Computed values

rev-vdW-DF2 gives trigonal WSnPtS6 (P3m1) a DOS within ~0.2 eV of EF of 0.178 states/eV per atom.
optPBE-vdW gives cubic Zr3ScS4 (Pm-3m) a DOS within ~0.4 eV of EF of 0.700 states/eV per atom.